crystal  case  functional  remark  result
sphalerite zinc telluride  interstitial P  r2SCAN+rVV10 with HSE06 band edges + a polaron self-interaction correction  a lower state may be missing; spin-orbit coupling matters here, and is left out; may be too deep; a charge may not be stable  transition level above valence band (0/-1) 1.08 eV; transition level below conduction band (0/-1) 1.24 eV
removal of one bromine atom from an isolated MgBr(OH) molecule to leave Mg(OH)  -  CCSD(T)//ωB97X-D3(BJ)  not checked against measurements  bond dissociation energy at 0 K 4.18 eV
wurtzite Al0.83Sc0.17N alloyed with Gd at 16.7% of the cation sites  σ = 0, Al32Sc8Gd8N48 SQS (one configuration), homogeneous P reversal, wurtzite → h-BN-like → inverted wurtzite  r2SCAN  not checked against measurements  switching barrier 183.8 meV per formula unit; energy of the reversed state relative to the start, with the dopants left in place -13.2 meV per formula unit
gaseous cyclo[CH(CH2CH3)CH2CH2CH2CH2CH2]  -  PBE0-D3(BJ)  -  shortest C-H distance 1.090 Å; longest C-H distance 1.10 Å; shortest C-C distance 1.520 Å; longest C-C distance 1.53 Å
α-PbO2-type TiO2 with 1 Al for Ti and 1 Cl for O in 8 formula units  lowest arrangement found, stress-free, space group P1  HSE06 on r2SCAN+rVV10 geometries  not checked against measurements; the α-PbO2-type cell's phonons weren't tested  theoretical band gap 4.1 eV
pristine TiN (100) facet  C atom (in CO; bonded to O, and to Ti of the surface) of the adsorbed product of the step Ru(dmbd)(CO)3 → Ru(dmbd)(CO)2* + CO* (dmbd = 2,3-dimethylbutadiene), surface concentration Γ = 0.86 nm⁻²  PBEsol ΔSCF on r2SCAN+rVV10 geometries  not checked against measurements; the product may have lower forms  core-level C 1s binding-energy shift (relative to C bonded to O and Ru in gaseous Ru(dmbd)(CO)3, after adding the adsorbate-free surface's work function) -4.17 eV
isolated neutral F–Os diatomic system  most stable electronic state found within the spin-unrestricted approach  scalar-relativistic ωB97M-V  unlike r2SCAN's  net number of unpaired spins (0.6 Å apart) 1
amorphous 1:1:4 indium-gallium-zinc oxide  O atom (bonded to 4 Zn at 1.94 to 2.08 Å), quenched, defect-free, sample ID 3  r2SCAN  such values missed their lab check; a learned potential made the glass  quadrupole coupling C_Q of ¹⁷O 3.79 MHz; field-gradient asymmetry η 0.02